DFT results

Formula & Case & Theory & Remark & Core-level Hf 4f7/2 binding-energy shift (relative to the substrate's own line) [eV] \\
\hline
hydroxylated monoclinic HfO2(-111), with 2.3 terminal OH and 2.3 bridging OH per nm² & surface Hf atom (bonded to 6 O and H; 1.7 Å below the adsorbate-free surface's top heavy atom; one of 2 alike) beside intact adsorbed SiH2(NMe2)2, coverage 0.76 per nm² & PBEsol ΔSCF on r2SCAN+rVV10 geometries & its lab check passed, but had no case like this; a bond of the surface opens; less sure for a transition metal in a compound & -0.02 \\